DFT results

DFT-PBEsol predicts that Mn5O8 in No. 12 (+2% biaxial (001) strain at constant perpendicular cell length) (remark: doubtful: this method may have relaxed the cell to another structure than the given one) has an average nearest-neighbor distance of 1.897 Å, a shortest bond length from Mn to its first coordination sphere of 1.873 Å and a largest Mn–ligand distance in the first coordination shell of 2.127 Å.
PW91 gives CdHgSn2S4 in P3m1 (remark: doubtful: it relaxed to a cell whose proportions differ from the given one's by over 8%) an atomic volume of 28.7 Å^3/atom.
DFT-PBEsol gives La2NiSiO6 in No. 123 (under 3 GPa pressure) (remark: not the ground state) a volumetric strain of -1.422 %.
DFT-PBE gives ordered CdS0.5Se0.25Te0.25 in No. 156 a lowest ω_opt(Γ) (< 0 if imaginary) of 24.18 cm⁻¹.
DFT-PBEsol gives Zn3SeTe2 in No. 119 a bulk modulus of 55 GPa.
PET-OMat-S (machine-learned potential) predicts that Ag2SeP in No. 166 has a formation energy per atom of 0.21 eV atom⁻¹.
DFT-PBEsol gives VW in I41/amd (-4.5% biaxial strain in the (001) plane, other dimensions held) a N(E) within ~0.2 eV of EF of 0.733 states/eV per atom, an E_strain of 120.5 meV/atom and an average in-plane stress (tensile positive) of -33.25 GPa.
HSE06@PBE predicts that K4AgAuBi2 in No. 12 ((100) biaxial strain, ε = -0.5%) has a calculated bandgap of 1.45 eV.